compound	symmetry	theory	result
SrZrPd2Sb2	P-3m1	r²SCAN	absolute value of eQV_zz/h at the zirconium nucleus 23.9 MHz; highest NQR transition frequency for Zr 7.17 MHz; palladium electric field gradient (V_zz) 2.49 ×10²¹ V/m²; η_Q(Pd) 0.00; absolute value of eQV_zz/h at the palladium nucleus 39.8 MHz; highest NQR transition frequency for Pd 11.9 MHz
Zr2CoRu	P4/mmm	r²SCAN	absolute value of eQV_zz/h at the cobalt nucleus 3.86 MHz; highest NQR transition frequency for Co 0.827 MHz; ruthenium electric field gradient (V_zz) -0.38 ×10²¹ V/m²; η_Q(Ru) 0.00; absolute value of eQV_zz/h at the ruthenium nucleus 4.18 MHz; highest NQR transition frequency for Ru 1.25 MHz
C6H7NO3S	Pca21	r²SCAN+rVV10	absolute value of eQV_zz/h at the sulfur nucleus 2.82 MHz; highest NQR transition frequency for S 1.49 MHz
Fe2NiCuN	P4/mmm	r²SCAN	absolute value of eQV_zz/h at the nitrogen nucleus 0.530 MHz; highest NQR transition frequency for N 0.485 MHz
Mg2MnVO6	P1	r²SCAN+U	absolute value of eQV_zz/h at the vanadium nucleus 8.29 MHz; highest NQR transition frequency for V 1.77 MHz
Ti2PdBi	P-3m1	r²SCAN+rVV10	absolute value of eQV_zz/h at the bismuth nucleus 146 MHz; highest NQR transition frequency for Bi 24.3 MHz
Sc2RuBi	P4/mmm	r²SCAN	absolute value of eQV_zz/h at the ruthenium nucleus 94.2 MHz; highest NQR transition frequency for Ru 28.3 MHz; bismuth electric field gradient (V_zz) -30.4 ×10²¹ V/m²; η_Q(Bi) 0.00; absolute value of eQV_zz/h at the bismuth nucleus 310 MHz; highest NQR transition frequency for Bi 51.7 MHz
LaAu6Al	P4/mmm	r²SCAN	absolute value of eQV_zz/h at the aluminum nucleus 0.498 MHz; highest NQR transition frequency for Al 0.149 MHz
La2CuGe	P21/m	r²SCAN	absolute value of eQV_zz/h at the germanium nucleus 10.6 MHz; highest NQR transition frequency for Ge 1.74 MHz
Mg3GaAl	Immm	r²SCAN	absolute value of eQV_zz/h at the aluminum nucleus 3.71 MHz; highest NQR transition frequency for Al 1.09 MHz
Sr2GaTiS5	Cmc21	r²SCAN	absolute value of eQV_zz/h at the titanium nucleus 37.9 MHz; highest NQR transition frequency for Ti 8.09 MHz
MgBeTe2	Pmn21	r²SCAN+rVV10	absolute value of eQV_zz/h at the beryllium nucleus 0.080 MHz; highest NQR transition frequency for Be 0.040 MHz